Simulation summary

At the HSE06 hybrid DFT level, the (010) face of rubidium sodium hydride (RbNa2H3) (space group Immm) (9.5 Å thick film) shows an EA of 0.72 eV.
At the BEEF-vdW level, the (010) face of rubidium calcium tin selenide (Rb2CaSn2Se4) (space group C2/m) (8.3 Å thick film) shows an EA of 3.22 eV.
According to r2SCAN+rVV10, the (100) surface of BaO4 (space group C2/c) (4.9 Å film) has an EA of 4.41 eV.
At the HSE06 hybrid DFT level, a 2D sheet of ordered ZrSe1.5Te0.5 shows an EA of 4.94 eV.
At the BEEF-vdW level, the (100) surface of MgCu2GeSe4 (space group I-42m) (11.4 Å film) shows an EA of 5.17 eV.
According to HSE06 hybrid DFT, the (100) face of europium iodide (EuI2) (space group Pnma) (12.1 Å thick film) has an EA of 2.46 eV.
At the MS-B86bl level, a (100)-oriented film of rubidium nickel oxide (Rb3NiO2) (≈9-Å-thick layer) shows an EA of 1.22 eV.
At the r2SCAN meta-GGA level, the (11-20) surface of CsLaSTe (space group R3m) (4.5 Å film) shows an EA of 1.89 eV.
At the r2SCAN+D3(BJ) level, a sheet of InGaS2 (space group Cm) (1 layer) (remark: doubtful) shows an EA of 3.48 eV.
According to r2SCAN meta-GGA, the (100) surface of stannite Cu2CdSiTe4 (space group I-42m) (12.2 Å film) has an EA of 4.69 eV.
According to HSEsol, a (110)-oriented film of LaCN2F (thickness: approx. 13 Å, indexing: ordered cell, substitution: H for outermost F) has an EA of 2.10 eV.
At the DFT (PBEsol) level, the (010) surface of In2Al2AsSb3 (space group P1) (6.6 Å film) shows an EA of 4.75 eV.
According to HSE06 hybrid DFT, a 2D sheet of scandium indium tin fluoride (ScInSnF6) (space group P3) (2-layer) (remark: doubtful) has an EA of 4.80 eV.
According to rVV10, a sheet of plumboselite (Pb3SeO5) (space group Cmc21) (1 layer) has an EA of 2.67 eV.
At the HSE06 hybrid DFT level, the (001) surface of YAgSe2 (space group P-421m) (12.8 Å film) shows an EA of 3.36 eV.
According to r2SCAN meta-GGA, the (010) surface of Ga3Al3Sb2PAs3 (space group Cm) (12.3 Å film) has an EA of 4.07 eV.